DFT results

Within r2SCAN meta-GGA, the thallium molybdenum oxide Tl6MoO12 (space group R-3, rhombohedral) is found to have an electrons per atom (filled shells, O 2p) of 4.9 and a band centre from the valence band top (filled shells, O 2p) of -2.07 eV.
Within r2SCAN meta-GGA, BaPb2BrF5 (space group P4/nmm) is found to have an electrons per atom (filled shells, Br 4p) of 5.5, a band centre from the valence band top (filled shells, Br 4p) of -0.70 eV, an electrons per atom (filled shells, F 2p) of 5.7 and a band centre from the valence band top (filled shells, F 2p) of -3.08 eV.
the zinc chromium vanadium oxide ZnCr2VO6 (space group P1, triclinic) was studied in r2SCAN+U, where its electrons per atom (filled shells, Zn 3d) equals 9.9, its band centre from the valence band top (filled shells, Zn 3d) equals -5.67 eV, its electrons per atom (filled shells, Cr 3d) equals 4.1, its band centre from the valence band top (filled shells, Cr 3d) equals -2.89 eV, its electrons per atom (filled shells, V 3d) equals 2.9 and its band centre from the valence band top (filled shells, V 3d) equals -3.66 eV.
Sr2Ag4GeSb3 (space group P-4m2, tetragonal) was studied in r2SCAN+rVV10, where its electrons per atom (filled shells, Sb 5s) equals 1.7, its band centre from the Fermi level (filled shells, Sb 5s) equals -9.52 eV, its electrons per atom (filled shells, Sb 5p) equals 4.2 and its band centre from the Fermi level (filled shells, Sb 5p) equals -2.74 eV.
Within r2SCAN meta-GGA, BaSr3Si2 (space group Pmc21) is found to have an electrons per atom (filled shells, Ba 5p) of 6.0, a band centre from the valence band top (filled shells, Ba 5p) of -13.91 eV, an electrons per atom (filled shells, Si 3p) of 4.4 and a band centre from the valence band top (filled shells, Si 3p) of -0.90 eV.
Within r2SCAN+rVV10, SrHfTe3 (space group C2) is found to have an electrons per atom (filled shells, Hf 5d) of 2.7, an electrons per atom (filled shells, Te 5s) of 1.8, a band centre from the valence band top (filled shells, Te 5s) of -10.54 eV, an electrons per atom (filled shells, Te 5p) of 4.8 and a band centre from the valence band top (filled shells, Te 5p) of -2.08 eV.
Within r2SCAN meta-GGA, the Sc-Pd-Ga compound Sc5Pd4Ga (space group P4/mmm, tetragonal) is found to have an electrons per atom (filled shells, Ga 4p) of 2.5 and a band centre from the Fermi level (filled shells, Ga 4p) of -2.46 eV.
the magnesium manganese gallium oxide MgMn2GaO6 (space group P1, triclinic) was studied in r2SCAN+U, where its electrons per atom (filled shells, Mn 3d) equals 4.8, its band centre from the Fermi level (filled shells, Mn 3d) equals -4.66 eV, its electrons per atom (filled shells, Ga 4s) equals 0.5, its band centre from the Fermi level (filled shells, Ga 4s) equals -6.93 eV, its electrons per atom (filled shells, Ga 4p) equals 0.7 and its band centre from the Fermi level (filled shells, Ga 4p) equals -5.17 eV.
Within r2SCAN meta-GGA, the aluminum tin sulfide Al4SnS7 (space group Pc, monoclinic) is found to have an electrons per atom (filled shells, Al 3p) of 1.6, an electrons per atom (filled shells, Sn 5s) of 1.9, a band centre from the valence band top (filled shells, Sn 5s) of -4.59 eV, an electrons per atom (filled shells, Sn 5p) of 1.6, an electrons per atom (filled shells, S 3p) of 4.7 and a band centre from the valence band top (filled shells, S 3p) of -2.35 eV.
Within r2SCAN+rVV10, the silver bromide AgBr5 (space group P21/m, monoclinic) is found to have an electrons per atom (filled shells, Ag 4d) of 9.9, a band centre from the valence band top (filled shells, Ag 4d) of -2.14 eV, an electrons per atom (filled shells, Br 4p) of 5.1 and a band centre from the valence band top (filled shells, Br 4p) of -2.34 eV.
Within r2SCAN+rVV10, hexagonal ZnTe (space group P63mc, hexagonal) is found to have an electrons per atom (filled shells, Zn 3d) of 10, a band centre from the valence band top (filled shells, Zn 3d) of -6.98 eV, an electrons per atom (filled shells, Te 5s) of 1.9, a band centre from the valence band top (filled shells, Te 5s) of -11.26 eV, an electrons per atom (filled shells, Te 5p) of 5.1 and a band centre from the valence band top (filled shells, Te 5p) of -2.53 eV.
the La-Ni-In compound LaNi5In7 (space group Imm2, orthorhombic) was studied in r2SCAN meta-GGA, where its electrons per atom (filled shells, In 5s) equals 1.1, its band centre from the Fermi level (filled shells, In 5s) equals -5.92 eV, its electrons per atom (filled shells, In 5p) equals 2.2 and its band centre from the Fermi level (filled shells, In 5p) equals -3.51 eV.
Within r2SCAN+U, RaCuAmO2(BO3) (space group P4bm, tetragonal) is found to have an electrons per atom (filled shells, B 2p) of 1.0, a band centre from the valence band top (filled shells, B 2p) of -5.66 eV, an electrons per atom (filled shells, O 2p) of 5.0 and a band centre from the valence band top (filled shells, O 2p) of -3.81 eV.
Within r2SCAN meta-GGA, Rh3B (space group Cmcm) is found to have an electrons per atom (filled shells, Rh 4d) of 8.2, a band centre from the Fermi level (filled shells, Rh 4d) of -3.04 eV, an electrons per atom (filled shells, B 2p) of 2.3 and a band centre from the Fermi level (filled shells, B 2p) of -5.01 eV.
ordered SrPtGa0.5Al0.5 (space group Ibam, orthorhombic) was studied in r2SCAN meta-GGA, where its electrons per atom (filled shells, Al 3p) equals 2.2 and its band centre from the Fermi level (filled shells, Al 3p) equals -3.52 eV.
Within r2SCAN meta-GGA, ordered SrIn0.75Ga0.25 (space group Pmm2, orthorhombic) is found to have an electrons per atom (filled shells, Ga 4p) of 2.8 and a band centre from the Fermi level (filled shells, Ga 4p) of -1.27 eV.